Q: What does DFT-PBEsol give for wz-GaN (stress-free) (remark: not checked against measurements)?
A: The kt² is 1.5 %.

Q: What does r2SCAN+rVV10 give for wurtzite ZnO doped with 50% Mg on the cation sites ((0001) film at -1% biaxial strain, one quasi-random Zn24Mg24O48 cell) (remark: not checked against measurements)?
A: The kt² is 11.9 %.

Task: estimate the DFT-HSE06 result for wurtzite GaN with Be on 18.8% of the cation sites and compensating vacancies on 6.25% of the N sites (stress-free, one quasi-random Ga39Be9N45 cell) (remark: not checked against measurements).
Answer: kt² 1.8 %

Q: What does DFT-r2SCAN give for wurtzite AlN with Sr on 8.33% of the cation sites and Sn on 8.33% of the cation sites (stress-free, one quasi-random Al40Sr4Sn4N48 cell) (remark: the same calculation in r2SCAN+rVV10 missed its lab check)?
A: The kt² is 4.9 %.

Task: estimate the DFT-r2SCAN result for wurtzite Ga₀.₇₅Sc₀.₂₅N doped with 4.17% In on the cation sites (stress-free, one quasi-random Ga34Sc12In2N48 cell) (remark: not checked against measurements).
Answer: kt² 6.5 %

Task: estimate the DFT-PBEsol result for Zn/Hf co-substituted wurtzite AlN with cation-site fractions of 16.7% Zn and 16.7% Hf ((0001) film at +1% biaxial strain, one quasi-random Al32Zn8Hf8N48 cell) (remark: the same calculation in r2SCAN+rVV10 missed its lab check).
Answer: kt² 18.5 %

Task: estimate the DFT-PBEsol result for wurtzite Ga0.75Sc0.25N with Al on 8.33% of the cation sites (stress-free, one quasi-random Ga32Sc12Al4N48 cell) (remark: not checked against measurements).
Answer: kt² 7.8 %

Q: What does r2SCAN+rVV10 give for wurtzite ZnO with Ca on 8.33% of the cation sites ((0001) film at -2% biaxial strain, one quasi-random Zn44Ca4O48 cell) (remark: not checked against measurements)?
A: The kt² is 6.9 %.